Calculated properties

formula & case & method & remark & result \\
\hline
zinc-blende SiGe & complex of a vacancy on the Si sublattice and H at an interstitial site, an ordered alloy, charge +1, C3v symmetry & PBEsol at r2SCAN's lattice & the cell may be too small & d(H–Ge) at the defect (64-atom host supercell, 1 k-point) 1.558 angstrom \\
α-aluminum(III) oxide & complex of substitutional Ge on the Al site and H at an interstitial site, charge -2, C3 symmetry & PBEsol at r2SCAN's lattice & - & length of the defect's H-Ge bond 1.557 angstrom \\
germanium & H at an interstitial site, at the measured lattice, charge -1, C3v symmetry & GGA-PBEsol & the cell may be too small & d(H–Ge) at the defect (64-atom host supercell, 1 k-point) 1.680 angstrom \\